Calculated properties

At the PET-OMat-S (machine-learned potential) level, the (110) surface of Al (Fm-3m) (8.5 Å film) shows a surface formation energy of 0.92 J m-2. Experiment gives Al (Fm-3m) a mean surface energy of 0.98 J/m² (solid-vapor surface).

At the r2SCAN meta-GGA level, a trigonal B2NP(11-20) slab (P3m1, trigonal) (t_film = 8.6 Å) shows an ionization potential (IP) of 4.80 eV.

At the DFT (PBEsol) level, stannite Cu2GeHgS4 (I-42m, tetragonal) shows a calculated E_LUMO − E_HOMO of 0.000 eV.

According to PBE+D3, a trigonal AsIn3PSb(11-20) slab (P3m1, trigonal) (t_film = 8.9 Å) has an electron affinity χ of 3.85 eV.

At the r2SCAN+D3(BJ) level, the (0001) surface of Na (P63/mmc) (15.5 Å film) shows a DOS near EF (about ±0.2 eV) of 0.473 states/eV per atom.

At the DFT (PBE) level, Al substituting for Si (site 2 of 3) in a sheet of Si3H (1 in 24) (remark: doubtful: the moment doesn't fit the electron count, so bands are partly filled on this k-mesh) shows a total spin magnetic moment of the cell of 0.554 μ_B and a largest on-site spin moment of 0.089 μ_B.

According to r2SCAN meta-GGA, a MnP-type rhodium monogermanide(001) slab (t_film = 12.9 Å) (remark: doubtful: it includes the strain energy of another functional's geometry) has a surface formation energy of 1.69 J m-2.

According to PBE0@PBE, a sheet of InAlSeTe (P3m1) (3 layers) (remark: doubtful) has an electron affinity χ of 4.33 eV.